ordered In0.6Al0.4N [No. 160], on the lattice of In3Ga2N5; r2SCAN+SOC; calculated smallest direct gap 0.636 eV [observed: In0.6Al0.4N (alloy, P63mc): optical gap 2.3 eV (film, 298 K, apparent gap, high residual carrier concentration, optical transmittance)]